First-principles data

Crystal, Case, Method, Remark, Bulk-referenced electron affinity (average of the two surfaces) [eV]
a free-standing (110) film of 8 cation layers cut from polar orthorhombic (Pca21) Hf0.5Zr0.5O2, "polar axis c, Hf and Zr in alternate planes, with 2 × (O replaced by 2 F) on each face per 37 Å² cell", r2SCAN+rVV10, not checked against measurements; the k-mesh can miss a band edge, 5.06
freestanding (100)-oriented monoclinic ZrO2 (P21/c) thin film with a thickness of 6 cation layers, 2 O_ads (peroxide)/28 Å² on each face, one-shot HSE06 on r2SCAN+rVV10 orbitals and geometries, not checked against measurements; the k-mesh can miss a band edge, 4.54
free-standing (101) slab of tetragonal (P42/nmc) HfO2 with 4 cation layers, "indices defined for lattice constants 3.6, 3.6, 5.2 Å, nothing adsorbed", r2SCAN+rVV10, not checked against measurements; the k-mesh can miss a band edge, 2.51